First-principles data

C3H12NNaO8P2 (space group P-1, #2) was studied in r2SCAN+rVV10, where its formation energy from the elements equals -1.09 eV atom⁻¹.

Within r2SCAN+rVV10, C10H7BF2 (space group P21/c) is found to have a formation energy from the elements of -0.39 eV atom⁻¹.

Within r2SCAN meta-GGA, Mn2Ce5B6 (space group R-3m, #166) is found to have a formation energy from the elements of -0.44 eV atom⁻¹.

RhZr6Sb2 (space group P-62m, #189) was studied in r2SCAN meta-GGA, where its formation energy from the elements equals -0.74 eV atom⁻¹.

Ni15Fe4Hf (space group P4/mmm, #123) was studied in r2SCAN meta-GGA, where its formation energy from the elements equals -0.18 eV atom⁻¹.

Mg3Sc4 (space group I4/mmm, #139) was studied in r2SCAN meta-GGA, where its formation energy from the elements equals -0.04 eV atom⁻¹.

VCs2Se2S (space group C2/m, #12) was studied in r2SCAN+rVV10, where its formation energy from the elements equals -1.35 eV atom⁻¹.

ZrAgAu2 (space group Pmmn) was studied in r2SCAN meta-GGA, where its formation energy from the elements equals -0.44 eV atom⁻¹.

NpBa2O5 (space group C2/c, #15) was studied in r2SCAN+U, where its formation energy from the elements equals -3.23 eV atom⁻¹.

Within r2SCAN meta-GGA, FeMgY2C (space group P4/mmm, #123) is found to have a formation energy from the elements of -0.20 eV atom⁻¹.

Zn8Pd2Ir (space group Immm, #71) was studied in r2SCAN meta-GGA, where its formation energy from the elements equals -0.33 eV atom⁻¹.

PtDyAs (space group P6_3/mmc, #194) was studied in r2SCAN meta-GGA, where its formation energy from the elements equals -1.39 eV atom⁻¹.